amorphous SiO2 (4.1 F nm⁻²), etch step (*O)SiF3 + H(g) → *O• + SiHF3(g) (H• breaking the last Si-O back bond, from the Si side; once the site has reacted with 2 HF), at a site where one Si atom starts bonded to F at 1.56, F at 1.57, F at 1.57, O at 1.60 Å, 1.45 nm² cell
functional: RPBE//r2SCAN+rVV10
remark: r2SCAN+rVV10 missed its lab check on barriers; one patch of a glass that a learned potential made; one site of one small amorphous model; other bonds change too; semilocal DFT tends to lower or remove radicals' barriers; the surface is metastable, as it has a lower form
activation barrier from an intermediate: 1.82 eV
apparent activation barrier relative to the separated reactants: 1.87 eV
Ea,rev (from an intermediate): 1.47 eV
overall energy barrier, desorption included (largest energy rise from any state to any later state): 1.87 eV